Simulation summary

Formula  Case  Functional  Remark  Result
RuO(CH₂CHCHCH₂)(ads) → Ru(CH₂CHCHCH₂)(ads) + O(ads) on Ru(101̄5) at an O precoverage of 8.9 nm⁻²  surface cell area 1.35 nm²  optB88-vdW//rev-vdW-DF2  the same calculation in rev-vdW-DF2 missed its lab check on clean surfaces' barriers; the layer rearranges into a higher form than its reference, and a lower one may exist; the search may have missed a lower arrangement of the layer; the clean surface was searched harder than the layer; it binds differently on the clean surface  energy of the transition state less that on the clean surface, both relative to the gas 3.09 eV
initially bare diamond(100), with symmetric dimers (2×1), after adsorbing 1.0 HCl per nm²  1.01 nm² cell  RPBE//r²SCAN+rVV10  r2SCAN+rVV10 missed its lab check on level shifts; r2SCAN+rVV10's magnetism here may be an artefact  shift of the vacuum level from the unmodified surface (against the potential deep in the slab) -0.11 eV
fluorinated (1̄11)-oriented slab of monoclinic HfO₂ with 18.3 × 10¹⁴ fluorine atoms per cm²  ligand transfer F* + B(OCH3)3 → OCH3* + BF(OCH3)2, which hands OCH3 to a top Hf atom (originally bonded to 5 F and 3 O), 1.31 nm² surface cell  ωB97M-V//r²SCAN+rVV10  not checked against measurements; other bonds change too; the product has a lower form; the starting site has a lower form; the surface is metastable, as it has a lower form  reaction energy (from the separated reactants to the separated products) 0.12 eV; desorption energy of the gaseous product 0.75 eV
freestanding (010)-oriented Hf₀.₅Zr₀.₅O₂ thin film 6 cation layers thick, cut from the ferroelectric orthorhombic Pca2_1 phase  polar axis c, Hf and Zr in alternate planes, 2×1 cell, bare, doped with 2 N for O and 1 O vacancy per 53 Å² cell, dopants in the outermost cation layer  r²SCAN+rVV10  not checked against measurements  mean number of cations bound to N 4; mean bond length of N 2.135 Å; mean Bader charge of N -1.64 e; shortest distance from N to N 5.03 Å; shortest distance from N to O vacancy 4.06 Å; mean change in the bond vectors far from the dopants 0.13 Å
amorphous indium gallium zinc oxide with an atomic ratio of In:Ga:Zn = 5:1:6  mean spectrum of 8 random O atoms, quenched sample no. 6, free of defects, convolved with a 1 eV broadening function, energies calibrated on the observed peak of ZnO  r²SCAN with a full core hole  not checked against measurements; a learned potential made the glass  peak cross-section of the O K-edge absorption (the only peak) 0.92 Mb
•N≡Ga3 dangling bond with an added F, near the interface of HfO₂ on GaN(0001)  1.2 Å from the HfO₂/N-face GaN(0001̄) interface (interface 2), on the GaN side  HISS  one site in one model; the site was built around H, so may be tight; a lower structure may be missing; the passivant doesn't stay bonded at the defect; the defect moves or rebonds away from this site; its depth differs with its charge; not checked against measurements  binding energy (positive if bound) relative to a free F atom (Fermi level at mid-gap of GaN) 3.16 eV; binding energy (positive if bound) relative to a free F atom (Fermi level at the CBM of GaN) 5.19 eV
amorphous In-Ga-Zn oxide (In:Ga:Zn = 10:1:1)  In atom (with a share of the trapped electrons; neighbours O at 2.09, 2.21, 2.32 and 2.38 Å; nearest metal In at 3.03 Å; 2.85 Å from the defect) at interstitial H (charge -1; as a hydroxyl; nearest metals Zn at 2.5 Å, In at 2.6 Å, In at 2.8 Å, In at 2.9 Å and In at 3.3 Å)  r²SCAN ΔSCF  not checked against measurements; a learned potential made the glass; it may ionize in a larger cell; metals trap two of the electrons, and in HSE06 such forms are almost never as stable as charge +1; without the cell's charged background, about 0.2 eV higher per unit of positive charge  core-level In 3d binding-energy shift (relative to its element's mean in the defect-free film) -0.48 eV
uncovered (110) face of molybdenum  band of the twist of NH2 bonded to two Mo (mixed with the rock of NH2 bonded to two Mo; wag of NH2 bonded to two Mo; the lower in wavenumber of 2 such; one mode per cell) at the reacting site after the step N2H4 → NH2* + NH2* (N2H4 dissociates at its N-N bond), cell area 1.1 nm²  rev-vdW-DF2  not checked against measurements; the product may have lower forms  infrared intensity (per cell, field normal to the surface) 0.0 km/mol